Within DFT-r2SCAN, a Zn atom (bonded to 4 O; 3.62 Å from the defect) (the lower in coupling of 2 such) at interstitial H (charge -1; as H on metal; nearest metals Zn at 1.7 Å, Zn at 1.7 Å, Zn at 2.6 Å, Zn at 2.7 Å and Zn at 2.9 Å) in amorphous InZnO_x (In/Zn = 1/2) (remark: such values missed their lab check; a learned potential made the glass; usually not the lowest form at this charge; includes a lasting rearrangement of the glass) is found to have a ⁶⁷Zn quadrupole coupling constant (C_Q) of -11.2 MHz and a η (EFG) of 0.80.